First-principles data

Formula & Space group & System & Method & Length of the most stretched B–As bond at 12.5% tensile strain [Å] & Length of the most stretched B–As bond at 15% tensile strain [Å] & Length of the most stretched B–As bond at 17.5% tensile strain [Å] & Length of the most stretched B–As bond at 20% tensile strain [Å] & Length of the most stretched B–As bond at 22.5% tensile strain [Å] & Length of the most stretched B–As bond at 25% tensile strain [Å] \\
\hline
boron arsenide (BAs) & F$\bar{4}$3m, #216 & under a constant hydrostatic tension of 2 GPa, in tension along [100], other stresses relaxed, stress and strain counted from the hydrostatic state & r2SCAN & 2.158 & 2.176 & 2.196 & 2.217 & 2.239 & 2.261 \\